First-principles data

Crystal  Symmetry  Case  Functional  Remark  Result
Pt2MnSe6  C2/m  two-dimensional crystal, 1 layer  PBEsol+U+SOC  -  highest spin magnetic moment among all atomic sites 3.839 Bohr magnetons; largest magnitude of the atomic orbital moment μL 0.015 Bohr magnetons
beta-CrRbCl3  C2/m  -  SOGGA  not the ground state  highest spin magnetic moment among all atomic sites 3.632 Bohr magnetons
Ga2B4As3Sb3  P3m1  neutral missing arsenic atom (VAs) (next to 1 B), 36-atom cell  rSCAN  -  highest spin magnetic moment among all atomic sites 0.323 Bohr magnetons
TiAg2Al  -  (110) film, about 8 Å thick  rMS-RPBEl  -  highest spin magnetic moment among all atomic sites 1.314 Bohr magnetons
CeNaSe2  R-3m  -  MS0  -  highest spin magnetic moment among all atomic sites 0.935 Bohr magnetons
Eu2CN2Cl2  C2/m  (100) surface, 14.2 Å film  HSE12  -  highest spin magnetic moment among all atomic sites 6.875 Bohr magnetons
MnFr2Cl4  I4/mmm  -  r2SCAN+rVV10  -  highest spin magnetic moment among all atomic sites 4.549 Bohr magnetons
rock-salt YN  Fm-3m  rhenium atom occupying an yttrium lattice site (ReY), 1 in 16  r2SCAN  doubtful  highest spin magnetic moment among all atomic sites 1.387 Bohr magnetons